DFT results

Task: estimate the r²SCAN + transition-state theory with r²SCAN vibrations result for a vacancy on the W sublattice at the Si/W-terminated (110) facet of WSi2 (C11b) (non-reconstructed surface) (remark: this method missed its lab check on pure metals' adatoms; may not be converged with the cell's size; this ideal face wouldn't be stable in equilibrium).
Answer: log10 of the defect diffusion coefficient in cm²/s at 300 °C perpendicular to [-110] -23.4